Simulation summary

DFT (r2SCAN) run on Sc3Mg2B4 (space group P-3m1) finished: calculated bandgap energy = 0.00 eV
band alignment in G0W0 (on r2SCAN's bands) run on (0001) In2O3 surface (space group R-3m) finished: ionization energy (G0W0) = 8.80 eV, G0W0 electron affinity of the most stable surface = 6.21 eV; vs observed: In2O3 (Ia-3): ionisation energy = 8.15 eV, electron affinity = 4.5 eV
DFT (r2SCAN) run on Fe4Ni5Pt3 (space group Pmmm) finished: heat of formation = -0.23 eV per atom
DFT (r2SCAN) run on IrAg71Al8 (space group P4/m) finished: magnetic moment per atom = 0.00 μB/atom
DFT (r2SCAN) run on LuSc2Ge3 (space group Cmcm) finished: crystallographic density D_x = 6.78 g/cm^3, formation energy with respect to competing phases = 6 meV per atom, cohesive energy of the solid = 4.89 eV per atom, density of states at the Fermi level = 0.44 per eV per atom
DFT (r2SCAN) run on AuZnAl (space group F-43m), H_{i} (remark: sensitive to the k-mesh) finished: binding energy of a single interstitial H atom = -0.91 eV
HSE06 with spin-orbit coupling run on GaAl5Sb6 (space group P31m) finished: offset of the lowest direct bandgap above the fundamental bandgap (HSE06 hybrid functional with spin–orbit interaction) = 0.13 eV, decrease in the HSE06 bandgap on including SOC = 0.24 eV
DFT-PBEsol run on scheelite-type ZrGeO4 finished: G = 91 GPa, modulus of elasticity in tension = 240 GPa